Calculated properties

Within HISS+SOC, the (10-11) surface of SrOs2O6 [P-31m] (6.8 Å film) is found to have an ionization potential of 5.01 eV. Within r2SCAN+D3(BJ), an isolated sheet of CaSb2F12 [No. 2] (layer number N = 1) is found to have an ionization potential of 11.32 eV. The (11-20) face of Sn2Pb3STe4 [No. 160] (thickness t = 8.9 Å) was studied in PBEsol, where its ionization potential equals 4.64 eV. Ga substituting for In (site 1 of 4) in a sheet of In4Se3S (6.25% Ga) was studied in HSEsol+SOC (remark: doubtful), where its ionization potential equals 6.49 eV. The (010) face of ordered Cd0.8Hg0.2S0.6Te0.4 [No. 8] (thickness t = 8.6 Å) was studied in r2SCAN+D4, where its ionization potential equals 5.80 eV. The (100) face of LaBS3 [No. 11] (thickness t = 5.0 Å) was studied in LAK, where its ionization potential equals 6.01 eV. Within TASK, the (110) face of lithium calcium bromide Li2CaBr4 [No. 12] (thickness t = 12.1 Å) is found to have an ionization potential of 7.49 eV. Within EV93, the (101) face of lithium yttrium sulfide LiYS2 [No. 141] (thickness t = 9.7 Å) is found to have an ionization potential of 5.63 eV.